Computed values

Formula & Symmetry & Theory & Density of states within about 0.4 eV of the Fermi level [states/eV per atom] & Largest spin moment on one atom [μB] & Largest orbital moment on one atom, in size [μB] \\
\hline
trigonal intermetallic Co$_{5}$Ni$_{3}$Ag$_{2}$ & No. 156 & PBEsol+SOC & 1.038 & 1.755 & 0.090 \\